Computed values

transition-state theory on HSE06-D3(BJ)//r²SCAN+rVV10 run on otherwise bare GaAs (110) face strained −3.0% parallel to the surface, reaction H* + H* → H2(g) (recombinative desorption) at two bonded surface atoms (Ga-H and As-H), 1.27 nm² cell (remark: r2SCAN+rVV10 missed its lab check on barriers; a higher saddle may lie on the way) finished: common logarithm of the reaction rate constant over the barrier (s⁻¹) at T = 400 °C = 3.1, common logarithm of the reaction rate constant over the barrier (s⁻¹) at T = 550 °C = 5.0, common logarithm of the reaction rate constant over the barrier (s⁻¹) at T = 700 °C = 6.3
transition-state theory on r²SCAN+rVV10 run on bare In0.5Ga0.5As(110), etch step *GaCl + HCl(g) → *GaCl-Cl + H (on 1 As), where Cl is shared with In (HCl splitting its H-Cl bond; once the site has reacted with 1 HCl), 1.46 nm² cell (remark: not checked against measurements; a barrierless path may exist; the alloy is an ordered stand-in; the molecule first splits at other atoms) finished: lg k, k in s⁻¹, from an intermediate at 25 °C = 3.9, lg k, k in s⁻¹, from an intermediate at 250 °C = 7.7, lg k, k in s⁻¹, from an intermediate at 600 °C = 9.7
transition-state theory on rev-vdW-DF2//r²SCAN+rVV10 run on otherwise bare Si0.5Ge0.5(001)-2×1 surface, biaxially strained by −2.0% to match the in-plane lattice of Si, reaction SH* → S* + H* (decomposition of an adsorbed fragment; the group's H moves to a surface Si atom that is two bonds from its site) at the two atoms of one dimer (Si-SH and Si-H), 2.36 nm² cell (remark: r2SCAN+rVV10 missed its lab check on barriers; one random arrangement of the alloy; the reference surface relaxed to a lower form) finished: common logarithm of the reaction rate constant over the barrier (s⁻¹) at T = 400 °C = 8.6, common logarithm of the reaction rate constant over the barrier (s⁻¹) at T = 600 °C = 9.5, common logarithm of the reaction rate constant over the barrier (s⁻¹) at T = 800 °C = 10.0, common logarithm of the reaction rate constant over the barrier (s⁻¹) at T = 1000 °C = 10.4
transition-state theory on RPBE//r²SCAN+rVV10 run on otherwise H-covered diamond(110), reaction NH2* → NH* + H* (decomposition of an adsorbed fragment; the group's H moves to a surface C atom that is bonded to its site) at two bonded surface atoms (C-NH2 and bare C), 1.07 nm² cell (remark: r2SCAN+rVV10 missed its lab check on barriers) finished: decadic logarithm of the unimolecular rate constant in s⁻¹ for barrier crossing at 700 °C = 5.4, decadic logarithm of the unimolecular rate constant in s⁻¹ for barrier crossing at 900 °C = 6.7, decadic logarithm of the unimolecular rate constant in s⁻¹ for barrier crossing at 1100 °C = 7.7
transition-state theory on r²SCAN+rVV10 run on β-Si3N4(0001) with respective NH2 and NH surface densities of 6.0 and 6.0 nm⁻², reaction N-SiH(NMe2)2* + NH3 + NH3 → N-SiH(NH2)(NMe2)* + HNMe2 + NH3 (co-reactant's ligand exchange; following N-H* + SiH(NMe2)3 → N-SiH(NMe2)2* + HNMe2; the grafted Si is bonded to one NH of the surface), 1.50 nm² cell (remark: this method missed its lab check on barriers) finished: decadic logarithm of the unimolecular rate constant (s⁻¹) for reaction of the adsorbed complex at 100 °C = -10.3, decadic logarithm of the unimolecular rate constant (s⁻¹) for reaction of the adsorbed complex at 200 °C = -6.2, decadic logarithm of the unimolecular rate constant (s⁻¹) for reaction of the adsorbed complex at 300 °C = -3.6, decadic logarithm of the unimolecular rate constant (s⁻¹) for reaction of the adsorbed complex at 400 °C = -1.8
transition-state theory on HSE06-D3(BJ)//r²SCAN+rVV10 run on NH2/OH/NH-terminated a-Si2N2O (1.7, 3.4 and 3.4 groups/nm², respectively), etch step (*NH)2(*O)SiF + HF(g) → (*NH)(*O)SiF2 + *NH2 (HF breaking the Si-N back bond), at the Si that starts bonded to F at 1.59, O at 1.64, N at 1.69 and N at 1.71 Å, whose 1.71 Å bond breaks, 1.18 nm² cell (remark: r2SCAN+rVV10 missed its lab check on barriers; a higher saddle may lie on the way; its edge-sharing tetrahedra may be unusually reactive; one patch of a glass that a learned potential made; one site of one small amorphous model; the surface is metastable, as it has a lower form) finished: decadic logarithm of the barrier-crossing rate constant in s⁻¹ from the adsorbed state at 25 °C = -9.9, decadic logarithm of the barrier-crossing rate constant in s⁻¹ from the adsorbed state at 250 °C = -0.3, decadic logarithm of the barrier-crossing rate constant in s⁻¹ from the adsorbed state at 600 °C = 4.9
transition-state theory on r²SCAN+rVV10 run on otherwise clean InP(110), reaction H* + H* → H2(g) (recombinative desorption) at two bonded surface atoms (In-H and P-H), 1.47 nm² cell (remark: this method missed its lab check on barriers; a higher saddle may lie on the way) finished: common logarithm of the reaction rate constant over the barrier (s⁻¹) at T = 400 °C = 1.3, common logarithm of the reaction rate constant over the barrier (s⁻¹) at T = 550 °C = 3.5, common logarithm of the reaction rate constant over the barrier (s⁻¹) at T = 700 °C = 5.0
transition-state theory on RPBE//r²SCAN+rVV10 run on (110)-oriented GaP surface, otherwise free of adsorbates, reaction H* + H* → H2(g) (recombinative desorption) at two top atoms that face each other across a trough (Ga-H and P-H), 1.25 nm² cell (remark: r2SCAN+rVV10 missed its lab check on barriers) finished: decadic logarithm of the unimolecular rate constant in s⁻¹ for barrier crossing at 400 °C = 8.4, decadic logarithm of the unimolecular rate constant in s⁻¹ for barrier crossing at 550 °C = 9.3, decadic logarithm of the unimolecular rate constant in s⁻¹ for barrier crossing at 700 °C = 9.9
transition-state theory on ωB97M-V//r²SCAN+rVV10 run on a-SiO2 surface, OH coverage 4.1 nm⁻², etch step (*O)2Si(OH)2 + HF(g) → (*O)2SiF(OH) + H2O(g) (HF replacing OH), at a site where one Si atom starts bonded to O at 1.60, O at 1.63, O at 1.64, O at 1.64 Å, 1.45 nm² cell (remark: r2SCAN+rVV10 missed its lab check on barriers; one patch of a glass that a learned potential made; one site of one small amorphous model; the surface is metastable, as it has a lower form) finished: common logarithm of the elementary-step rate constant in s⁻¹ at 25 °C, referenced to the adsorbed state = -4.9, common logarithm of the elementary-step rate constant in s⁻¹ at 250 °C, referenced to the adsorbed state = 2.4, common logarithm of the elementary-step rate constant in s⁻¹ at 600 °C, referenced to the adsorbed state = 6.3
transition-state theory on rev-vdW-DF2//r²SCAN+rVV10 run on Ge(100)-(2×1):OH,H with one OH and one H per dimer and the OH groups aligned along one side of the row, reaction O-H* + ZnEt2 → O-ZnEt* + C2H6 (first ligand exchange), 1.28 nm² cell (remark: r2SCAN+rVV10 missed its lab check on barriers) finished: log k (base 10, s⁻¹) referenced to the adsorbed state, T = 100 °C = 3.5, log k (base 10, s⁻¹) referenced to the adsorbed state, T = 200 °C = 5.3, log k (base 10, s⁻¹) referenced to the adsorbed state, T = 300 °C = 6.5, log k (base 10, s⁻¹) referenced to the adsorbed state, T = 400 °C = 7.3
transition-state theory on RPBE//r²SCAN+rVV10 run on hydroxylated α-Al2O3(0001), with 15.3 bridging OH per nm², reaction O-H* + O-Ga(OH)2* → (O)2Ga(OH)* + H2O (condensation; following O-H* + GaMe3 → O-GaMe2* + CH4 and then O-GaMe2* + H2O → O-GaMe(OH)* + CH4 and then O-GaMe(OH)* + H2O → O-Ga(OH)2* + CH4; the grafted Ga is bonded to one O and one OH of the surface), 1.37 nm² cell (remark: not checked against measurements) finished: decadic logarithm of the unimolecular rate constant in s⁻¹ for barrier crossing at 100 °C = 1.7, decadic logarithm of the unimolecular rate constant in s⁻¹ for barrier crossing at 200 °C = 4.0, decadic logarithm of the unimolecular rate constant in s⁻¹ for barrier crossing at 300 °C = 5.5, decadic logarithm of the unimolecular rate constant in s⁻¹ for barrier crossing at 400 °C = 6.5
transition-state theory on ωB97M-V//r²SCAN+rVV10 run on fluorinated monoclinic ZrO2(-111), with 18.0 F per nm², ligand transfer F* + AlH(CH3)2 → H* + AlF(CH3)2, which hands H to a top Zr atom (originally bonded to 5 F and 3 O), 1.33 nm² cell (remark: r2SCAN+rVV10 missed its lab check on barriers; a higher saddle may lie on the way; a lower path may exist; the products lie above the transition state; the saddle may be that of another motion; the starting site has a lower form; the surface is metastable, as it has a lower form) finished: common logarithm of the elementary-step rate constant in s⁻¹ at 150 °C, referenced to the adsorbed state = 2.8, common logarithm of the elementary-step rate constant in s⁻¹ at 250 °C, referenced to the adsorbed state = 4.6, common logarithm of the elementary-step rate constant in s⁻¹ at 350 °C, referenced to the adsorbed state = 5.9